First-principles data

| Crystal | Symmetry | Case | Theory | Remark | Hall carrier concentration nH at 295 K (from the magnitude of the mean RH) [×10²² cm⁻³] | 295 K Hall mobility per nm of MFP [cm2/V·s] |
|---|---|---|---|---|---|---|
| Zr2Zn | I4/mmm | r2SCAN structure | r2SCAN with spin–orbit coupling + Boltzmann transport with a constant mean free path | the same calculation in r2SCAN missed its lab check; the lattice has imaginary phonons at 295 K in one or more functionals | 3.92 | 1.34 |
| tetragonal SnP | - | r2SCAN structure | r2SCAN + Boltzmann transport with a constant mean free path | this method missed its lab check; so anisotropic that a polycrystal's value can lie far from the mean | 2.14 | 2.31 |
| Ca₅Hg₃ | I4/mcm, tetragonal | r2SCAN structure | r2SCAN + Boltzmann transport with a constant mean free path | this method missed its lab check; the bands' parts of the mean Hall coefficient nearly cancel, so unequal scattering could change even its sign | 2.80 | 1.01 |
| Ru₇B₃ | P6₃mc, hexagonal | r2SCAN structure | LAK + Boltzmann transport with a constant mean free path | the same calculation in r2SCAN missed its lab check | 2.55 | 1.62 |
| MoCo2B4 | Immm | r2SCAN structure, axes a < b < c | LAK + Boltzmann transport with a constant mean free path | the same calculation in r2SCAN missed its lab check | 4.60 | 0.926 |
| HfOs₂ Laves phase | - | r2SCAN structure | r2SCAN with spin–orbit coupling + Boltzmann transport with a constant mean free path | the same calculation in r2SCAN missed its lab check | 2.12 | 1.45 |
| LuPtSi | Pnma, orthorhombic | r2SCAN structure, axes b < a < c | LAK + Boltzmann transport with a constant mean free path | the same calculation in r2SCAN missed its lab check; so anisotropic that a polycrystal's value can lie far from the mean | 2.30 | 1.58 |
| HfPdGa | P-62c, hexagonal | r2SCAN structure | r2SCAN with spin–orbit coupling + Boltzmann transport with a constant mean free path | the same calculation in r2SCAN missed its lab check; so anisotropic that a polycrystal's value can lie far from the mean | 0.894 | 1.70 |
| YNi₄P₂ | P4₂/mnm, tetragonal | r2SCAN structure | LAK + Boltzmann transport with a constant mean free path | the same calculation in r2SCAN missed its lab check | 2.29 | 1.66 |
| rock-salt LaS | Fm-3m | r2SCAN structure | PBEsol + Boltzmann transport with a constant mean free path | the same calculation in r2SCAN missed its lab check; without dispersion, so weakly bound layers or chains may lie too far apart | 2.29 | 2.39 |
| Pd13Tl9 | P-3m1 | r2SCAN structure | r2SCAN + Boltzmann transport with a constant mean free path | this method missed its lab check; the bands' parts of the mean Hall coefficient nearly cancel, so unequal scattering could change even its sign | 3.36 | 0.750 |
| Li2Ca | Fd-3m | r2SCAN structure | r2SCAN + Boltzmann transport with a constant mean free path | this method missed its lab check | 4.49 | 1.25 |
| Li₂AgSn | F-43m, cubic | r2SCAN structure | LAK + Boltzmann transport with a constant mean free path | the same calculation in r2SCAN missed its lab check | 2.55 | 2.01 |
| CaHg₂ | P6/mmm, hexagonal | r2SCAN structure | r2SCAN + Boltzmann transport with a constant mean free path | this method missed its lab check | 2.02 | 1.95 |
| Pt₅TlAs | P4/mmm, tetragonal | r2SCAN structure | LAK + Boltzmann transport with a constant mean free path | the same calculation in r2SCAN missed its lab check | 1.27 | 1.29 |
| La₃Pd₄Ge₄ | Immm, orthorhombic | r2SCAN structure, axes a < b < c | HSE06 + Boltzmann transport with a constant mean free path | the same calculation in r2SCAN missed its lab check; so anisotropic that a polycrystal's value can lie far from the mean | 3.24 | 1.08 |
| Sr₂Rh₅B₄ | Fmmm, orthorhombic | r2SCAN structure, axes a < b < c | HSE06 + Boltzmann transport with a constant mean free path | the same calculation in r2SCAN missed its lab check | 1.32 | 2.26 |
| Nb₂C | P-3m1, trigonal | r2SCAN structure | r2SCAN with spin–orbit coupling + Boltzmann transport with a constant mean free path | the same calculation in r2SCAN missed its lab check; the lattice has imaginary phonons at 295 K in one or more functionals | 0.319 | 7.32 |
| A15 Mo₃Pt | - | r2SCAN structure | r2SCAN with spin–orbit coupling + Boltzmann transport with a constant mean free path | the same calculation in r2SCAN missed its lab check; the lattice has imaginary phonons at 295 K in one or more functionals | 20.3 | 0.302 |
| Re3B | Cmcm | r2SCAN structure, axes a < c < b | r2SCAN + Boltzmann transport with a constant mean free path | this method missed its lab check; so anisotropic that a polycrystal's value can lie far from the mean | 4.94 | 1.35 |
| Ni3Ti-type HfPd₃ | - | r2SCAN structure | LAK + Boltzmann transport with a constant mean free path | the same calculation in r2SCAN missed its lab check | 1.64 | 1.08 |
| B2 LuHg | - | r2SCAN structure | HSE06 + Boltzmann transport with a constant mean free path | the same calculation in r2SCAN missed its lab check | 6.20 | 0.846 |
| CaPd₂Si₂ | I4/mmm, tetragonal | r2SCAN structure | PBEsol + Boltzmann transport with a constant mean free path | the same calculation in r2SCAN missed its lab check | 14.8 | 0.381 |
| SrCo₂Al₉ | P6/mmm, hexagonal | r2SCAN structure | HSE06 + Boltzmann transport with a constant mean free path | the same calculation in r2SCAN missed its lab check | 0.581 | 3.17 |
| LaAg₃Al₂ | P6/mmm, hexagonal | r2SCAN structure | HSE06 + Boltzmann transport with a constant mean free path | the same calculation in r2SCAN missed its lab check | 2.93 | 1.48 |
| L10 PdHg | - | r2SCAN structure | r2SCAN with spin–orbit coupling + Boltzmann transport with a constant mean free path | the same calculation in r2SCAN missed its lab check | 36.4 | 0.134 |
| Zr₅CSb₃ | P6₃/mcm, hexagonal | r2SCAN structure | LAK + Boltzmann transport with a constant mean free path | the same calculation in r2SCAN missed its lab check | 0.752 | 3.11 |
| RuAl₆ | Cmcm, orthorhombic | r2SCAN structure, axes b < a < c | HSE06 + Boltzmann transport with a constant mean free path | the same calculation in r2SCAN missed its lab check; so anisotropic that a polycrystal's value can lie far from the mean | 2.58 | 0.967 |
| tetragonal BaNi₂P₄ | - | r2SCAN structure | LAK + Boltzmann transport with a constant mean free path | the same calculation in r2SCAN missed its lab check | 1.28 | 2.52 |
| NiTe | R-3m, rhombohedral | r2SCAN structure | r2SCAN + Boltzmann transport with a constant mean free path | this method missed its lab check; without dispersion, so weakly bound layers or chains may lie too far apart | 3.42 | 1.57 |
| Pd2Zn | Pnma | r2SCAN structure, axes b < a < c | r2SCAN + Boltzmann transport with a constant mean free path | this method missed its lab check; the bands' parts of the mean Hall coefficient nearly cancel, so unequal scattering could change even its sign | 3.53 | 1.03 |
| TiAs2 | Pnnm | r2SCAN structure, axes c < a < b | PBEsol + Boltzmann transport with a constant mean free path | the same calculation in r2SCAN missed its lab check; so anisotropic that a polycrystal's value can lie far from the mean | 0.455 | 2.44 |